Computed values

NH4PBr3Cl in #2 / r2SCAN+D4 / mean atomic volume: 20.4 Å³ per atom
Co6H in #164 / DFT-r2SCAN / calculated band gap: 0.00 eV
PtGeI6 in #148 / rev-vdW-DF2 / mean atomic volume: 38.3 Å³ per atom
barium nickel fluoride in #36 / r2SCAN+rVV10 / largest site-resolved magnetic moment: 1.68 μB / volume magnetization μ0M: 0.00 T / magnetic energy difference ΔE = E_other − EFM (lowest-energy other order): -52 meV per magnetic atom [experiment: ordered moment 2 μB (for Ni, approximate; moments along b axis)]